## wurtzite GaN (space group P63mc), N on Ga's site, charge -2, spin 1, about C1 symmetry, nucleus: Ga with 4 N at 1.91 to 1.95 Å, 4.51 Å from the atom with the most spin
HSE results
remark: the state is in doubt; the ground state is unsure; the isotropic part lacks core polarization
principal ⁶⁹Ga hyperfine value (smallest in size): 6.55 MHz
principal ⁶⁹Ga hyperfine value (middle in size): 6.79 MHz
principal ⁶⁹Ga hyperfine value (largest in size): 8.84 MHz

## β-Ga<sub>2</sub>O<sub>3</sub>, Ga-site Mn, charge -1, spin 5/2, on the Ga site with 6 O at a mean 2.00 Å, about Cs symmetry, nucleus: Ga with 4 O at 1.84 Å, 3.49 Å from the atom with the most spin, mean of 2 alike
HSE results
remark: the isotropic part lacks core polarization
principal ⁶⁹Ga hyperfine value (smallest in size): 2.80 MHz
principal ⁶⁹Ga hyperfine value (middle in size): 3.25 MHz
principal ⁶⁹Ga hyperfine value (largest in size): 4.18 MHz